BiIn$_4$ (space group P$\bar{3}$m1), +3.6% shear deformation between [0001] and [11$\bar{2}$0] | DFT-PBEsol | average DOS within approximately ±0.2 eV of the Fermi level 0.423 states/eV per atom | E$_{strained}$ − E$_{unstrained}$ 1.421 meV/atom | shearing stress 0.426 GPa
Mo$_8$V (space group I4/mmm) | vdW-DF2 | average DOS within approximately ±0.2 eV of the Fermi level 0.623 states/eV per atom
NbHf$_2$S$_3$Te$_3$ (space group P3m1) | DFT (LDA) | average DOS within approximately ±0.2 eV of the Fermi level 0.501 states/eV per atom
FeRu$_2$Ti$_3$ (space group P4/mmm), pressure: 12 GPa | DFT (r2SCAN) | average DOS within approximately ±0.2 eV of the Fermi level 0.241 states/eV per atom
SnNb$_2$Te$_6$ (space group C2/m) | r2SCAN+D3(BJ) (remark: doubtful) | average DOS within approximately ±0.2 eV of the Fermi level 0.484 states/eV per atom
PbNb$_4$C$_2$ (space group R$\bar{3}$m), in the unit cell of Nb$_4$GaC$_2$ | DFT (r2SCAN) | average DOS within approximately ±0.2 eV of the Fermi level 0.588 states/eV per atom
Al$_2$V$_5$C$_3$ (space group R$\bar{3}$m), +3% shear deformation between [1$\bar{1}$00] and [11$\bar{2}$0] | DFT-PBEsol | average DOS within approximately ±0.2 eV of the Fermi level 0.506 states/eV per atom | E$_{strained}$ − E$_{unstrained}$ 4.714 meV/atom | shearing stress 4.599 GPa
ZnCaSr$_4$ (space group P4/mmm), (001)-plane biaxial strain: -3.6% | AM05 | average DOS within approximately ±0.2 eV of the Fermi level 0.828 states/eV per atom
Ta$_2$HfGe$_2$ (space group P4/mbm), uniaxial strain ε = +1% along [110] | r2SCAN+SOC | average DOS within approximately ±0.2 eV of the Fermi level 0.230 states/eV per atom
Hf3Co4Al (space group R-3m), on the lattice of Hf3Ru4Al | DFT (r2SCAN) | average DOS within approximately ±0.2 eV of the Fermi level 0.263 states/eV per atom | modulus of rigidity (Hill average) 78.94 GPa | polycrystalline Young's modulus (Hill) 192.7 GPa | C$_{11}$ 223.2 GPa | C$_{12}$ 57.15 GPa | C$_{13}$ 61.05 GPa
CoCa$_2$PO$_6$ (space group Fm$\bar{3}$m) | DFT (r2SCAN) (remark: doubtful: the run may have ended in a false, metastable or unconverged electronic or spin state) | average DOS within approximately ±0.2 eV of the Fermi level 0.365 states/eV per atom
Ni$_2$PdPtFe$_6$ (space group P4mm), (001)-plane biaxial strain: -3% | hybrid DFT (HSE06) | average DOS within approximately ±0.2 eV of the Fermi level 0.334 states/eV per atom | spin polarisation in the vicinity of the Fermi level -35.61 % | max. atomic spin moment m$_s$ 3.314 μB
Hf$_3$Ge$_2$ (space group P4/mbm), pressure: 2.5 GPa | hybrid DFT (HSE06) | average DOS within approximately ±0.2 eV of the Fermi level 0.481 states/eV per atom
Pd$_8$Rh (space group I4/mmm), +2.25% biaxial strain in (001), no Poisson relaxation | SCAN+rVV10 | average DOS within approximately ±0.2 eV of the Fermi level 2.190 states/eV per atom
Co$_2$RuGeSi$_2$ (space group Amm2) | DFT-PBEsol (remark: doubtful: the average over energy may be far from the value at the Fermi level itself, and can even change the other way) | average DOS within approximately ±0.2 eV of the Fermi level 0.610 states/eV per atom
GaHf$_2$C (space group R3m) | DFT (r2SCAN) | average DOS within approximately ±0.2 eV of the Fermi level 0.240 states/eV per atom | mean Fermi velocity ⟨v$_F$⟩ 6.428 10⁵ m/s | modulus of rigidity (Hill average) 105.0 GPa | polycrystalline Young's modulus (Hill) 254.0 GPa | C$_{11}$ 309.7 GPa | C$_{12}$ 74.86 GPa